Simulation summary

## CdSiP2 in I-42d, +1.5% uniaxial strain along [100]
N12 results
calculated minimum direct band gap: 1.470 eV
experiment: unstrained CdSiP2 (chalcopyrite, I-42d): smallest direct gap = 2.75 eV (300 K, A, B, C transitions unresolved, electroreflectance)